Computed values

With PBEsol ΔSCF on r²SCAN+rVV10 geometries, we obtain for a surface Co atom (bonded to 9 Co, and to O of the adsorbate; 0.1 Å above the adsorbate-free surface's top heavy atom; one of 2 alike) beside the adsorbed product of the step OMe* → O* + CH3* (earlier: OMe is adsorbed alone) on bare Co(0001) slab (adsorbate coverage of 1.19 per nm²) (remark: its calibration, in a metal, may not carry over; the product may have lower forms; about the mean of a spin-split line) a Co 2p3/2 core-level binding energy relative to E_F (calibrated against one experimental peak) of 778.39 eV.